Calculated properties

Mg6Cu2Zn in Immm by r2SCAN → mean Bader charge (Mg) 1.37 e, mean Bader charge (Cu) -2.82 e, mean Bader charge (Zn) -2.60 e
C₁₂H₁₁HgI₂N₃O₂ in P-1 by r2SCAN+rVV10 → mean Bader charge (Hg) 0.54 e, mean Bader charge (C) 0.43 e, mean Bader charge (O) -1.20 e, mean Bader charge (N) -1.30 e, mean Bader charge (H) 0.11 e, mean Bader charge (I) -0.30 e
Sr2Pt2Au in Immm by r2SCAN → mean Bader charge (Sr) 1.38 e, mean Bader charge (Pt) -1.04 e, mean Bader charge (Au) -0.69 e
VZn₁₅ in P-6m2 by r2SCAN → mean Bader charge (V) 0.78 e, mean Bader charge (Zn) -0.05 e
La₃YPt₈ in R3m by r2SCAN → mean Bader charge (La) 1.52 e, mean Bader charge (Y) 1.77 e, mean Bader charge (Pt) -0.79 e
Y2ZrCo2 in Immm by r2SCAN → mean Bader charge (Y) 1.42 e, mean Bader charge (Zr) 0.45 e, mean Bader charge (Co) -1.65 e
Au₂HfIn in P4/mmm by r2SCAN → mean Bader charge (Au) -1.11 e, mean Bader charge (Hf) 1.68 e, mean Bader charge (In) 0.54 e
TlBa₅I₅ in C2/m by r2SCAN+rVV10 → mean Bader charge (Tl) -2.25 e, mean Bader charge (Ba) 1.30 e, mean Bader charge (I) -0.85 e
RbAmW₂O₈ in C2/c by r2SCAN → mean Bader charge (Rb) 0.88 e, mean Bader charge (Am) 2.23 e, mean Bader charge (W) 3.07 e, mean Bader charge (O) -1.16 e
TlV₃O₆(SeO₃)₂ in P6₃ by r2SCAN → mean Bader charge (Tl) 0.89 e, mean Bader charge (V) 2.32 e, mean Bader charge (Se) 2.15 e, mean Bader charge (O) -1.01 e
Sc₈C₃OSe₄ in R-3m by r2SCAN → mean Bader charge (Sc) 1.71 e, mean Bader charge (C) -2.25 e, mean Bader charge (O) -1.53 e, mean Bader charge (Se) -1.36 e
Sc₂Ru₅GeSi₂ in P4/mbm by r2SCAN → mean Bader charge (Sc) 1.63 e, mean Bader charge (Ru) -0.95 e, mean Bader charge (Ge) 0.13 e, mean Bader charge (Si) 0.69 e
Y3AuS6 in P-1 by r2SCAN → mean Bader charge (Y) 2.06 e, mean Bader charge (Au) 0.46 e, mean Bader charge (S) -1.10 e
BaNdGaO4 in P212121 by r2SCAN → mean Bader charge (Ba) 1.55 e, mean Bader charge (Nd) 2.21 e, mean Bader charge (Ga) 1.84 e, mean Bader charge (O) -1.40 e
Y₂RhAl in P2₁/m by r2SCAN → mean Bader charge (Y) 1.51 e, mean Bader charge (Rh) -2.59 e, mean Bader charge (Al) -0.42 e
CuMnVS₄ in Imma by r2SCAN → mean Bader charge (Cu) 0.63 e, mean Bader charge (Mn) 1.34 e, mean Bader charge (V) 1.55 e, mean Bader charge (S) -0.88 e
NbSe₂ICl in P-1 by r2SCAN+rVV10 → mean Bader charge (Nb) 1.62 e, mean Bader charge (Se) -0.27 e, mean Bader charge (I) -0.43 e, mean Bader charge (Cl) -0.65 e
C6H16Cl2CuN8O2S2 in P21/c by r2SCAN+rVV10 → mean Bader charge (Cl) -0.76 e
SrPtGe₃ in I4mm by r2SCAN → mean Bader charge (Sr) 1.42 e, mean Bader charge (Pt) -1.20 e, mean Bader charge (Ge) -0.07 e
Zr4Ni2N in Fd-3m by r2SCAN → mean Bader charge (Zr) 1.35 e, mean Bader charge (Ni) -1.75 e, mean Bader charge (N) -1.91 e
La₂IrSn₂ in C2/m by r2SCAN → mean Bader charge (La) 1.48 e, mean Bader charge (Ir) -1.53 e, mean Bader charge (Sn) -0.71 e
YPd₃Au₄ in Immm by r2SCAN → mean Bader charge (Y) 1.79 e, mean Bader charge (Pd) -0.29 e, mean Bader charge (Au) -0.23 e
Ba₅Pt₂ in C2/c by r2SCAN → mean Bader charge (Ba) 0.80 e, mean Bader charge (Pt) -2.00 e
YbTe₂ in P4/nmm by r2SCAN+rVV10 → mean Bader charge (Yb) 1.58 e, mean Bader charge (Te) -0.79 e